First-principles data

Within DFT (PBE), BaIr4B4 [P42/n] is found to have a density of 12.89 g/cm³, an energy above competing phases of -12 meV/atom, a cohesive energy of 6.64 eV/atom and a states at Fermi level of 0.52 per eV per atom.
Within vdW-DF-cx, alpha-LaS$_2$ [P2$_1$/c] is found to have a density of 5.02 g/cm³ and an energy above competing phases of -15 meV/atom. Measurements on LaS2 (cubic) find a density of 4.83 g/cm³.
CoSbS [P2$_1$3] was studied in r2SCAN meta-GGA, where its density equals 7.12 g/cm³, its energy above competing phases equals 21 meV/atom and its cohesive energy equals 3.76 eV/atom. As measured, it has a density of 7.08 g/cm³ (ullmannite type, 298 K, high-pressure modification, X-ray density).
ZrTaSe [P4/nmm] was studied in r2SCAN+rVV10, where its density equals 9.69 g/cm³, its energy above competing phases equals 132 meV/atom, its cohesive energy equals 6.61 eV/atom and its states at Fermi level equals 0.54 per eV per atom.
NdLi$_2$Te$_2$ [P$\bar{3}$m1] was studied in r2SCAN meta-GGA, where its density equals 5.14 g/cm³, its energy above competing phases equals 9 meV/atom and its states at Fermi level equals 0.22 per eV per atom.
Within DFT-LDA, Au$_3$V [P4/mmm] is found to have a density of 17.05 g/cm³ and a states at Fermi level of 0.76 per eV per atom.
CaSrGe [Pnma] was studied in r2SCAN meta-GGA, where its density equals 3.26 g/cm³, its energy above competing phases equals 59 meV/atom and its cohesive energy equals 3.26 eV/atom.
Within r2SCAN meta-GGA, SrO$_2$ [I4/mmm] is found to have a density of 4.76 g/cm³, an energy above competing phases of 9 meV/atom and a cohesive energy of 4.58 eV/atom. When it is measured, the density is 4.71 g/cm³ (tetragonal, X-ray density).